Calculated properties

DFT-PBEsol gives CsKNa2S2 in No. 99 a low-frequency dielectric constant of 10.3.
DFT-PBEsol predicts that K4IClBr2 in No. 82 ((001) plane strained biaxially by +1.5%) has a low-frequency dielectric constant of 3.6.
DFT-HSE06 predicts that Co2FeGa in No. 123 (in the Co2FeAl lattice) has a density of states within about 0.2 eV of the Fermi energy of 0.277 states/eV per atom, a spin polarization near the Fermi level of -21.79 % and a highest spin moment of any atom of 3.179 μB.
DFT-PBEsol predicts that Na2LaScSeS3 in No. 6 ((010)-plane biaxial strain: +2%, cell clamped out of plane) has a calculated energy gap of 1.87 eV.
Stillinger-Weber (force field) predicts that Cd2HgZn3S6 in P3m1 (+1% biaxial strain in the (10-10) plane) has a ΔE vs. the undeformed cell of 1.895 meV atom⁻¹ and an avg. in-plane stress (+ = tension) of 1.341 GPa.
DFT-r2SCAN predicts that 15R-SiC in No. 160 ((11-20) plane strained biaxially by -0.8%) has a calculated energy gap of 2.24 eV. Experiment gives unstrained SiC (15R, R3m) a band gap of 3.0 eV (indirect).
PET-OMAD-S (machine-learned potential) gives WMo2 in No. 69 a K0 of 272 GPa.
PET-OMat-S (machine-learned potential) predicts that Ru2GeZn in P4/mmm has an elastic stiffness coefficient c44 of 83.65 GPa, a Poisson's ratio νH in the Hill approximation of 0.313, a longitudinal sound velocity vl (polycrystalline) of 5.290 km/s, a transverse wave speed cT in a polycrystalline solid of 2.758 km/s and a θD^el of 382.1 K.